DFT results

IGZO in R3m, rhombohedral, Au-on-In substitution, ordered structure, +2 charge state, defect concentration 1×10²⁰ cm⁻³, electron-phonon scattering neglected | PBEsol (partly with r2SCAN force constants) + T-matrix and Boltzmann transport (remark: the same calculation in r2SCAN missed its lab check on dopants that give free carriers; the defect's scattering is probably a little low; the change in the bonds probably reaches beyond the atoms calculated; the real, disordered material conducts heat much less well) | mean inverse phonon lifetime at 0.5 THz from defect-induced force-constant changes alone: 0.028 ns⁻¹ | mean inverse phonon lifetime at 1 THz from defect-induced force-constant changes alone: 0.40 ns⁻¹ | mean inverse phonon lifetime at 1.5 THz from defect-induced force-constant changes alone: 2.2 ns⁻¹ | mean inverse phonon lifetime at 2 THz from defect-induced force-constant changes alone: 15 ns⁻¹ | mean inverse phonon lifetime at 3 THz from defect-induced force-constant changes alone: 38 ns⁻¹ | mean inverse phonon lifetime at 4 THz from defect-induced force-constant changes alone: 87 ns⁻¹
low-density a-SiO₂, reaction Si-O + HF → Si-F + H-O of one molecule with one Si-O bond, one site chosen for a low-lying TS, d(Si–O) = 1.62 Å, ∠Si–O–Si = 129°, 4 O on the attacked Si, 2 Si on the leaving O | PBE0-D3(BJ) on r2SCAN+rVV10 geometries (remark: barely checked against measurements; the glass is a bond-switching model; probably about 0.2 eV too low, to judge by coupled cluster on molecules; the attacked bond doesn't fully break) | transition-state energy relative to the gas-phase molecule and pristine glass: 0.49 eV | barrier height from the molecule's lowest-energy configuration adjacent to the bond: 0.81 eV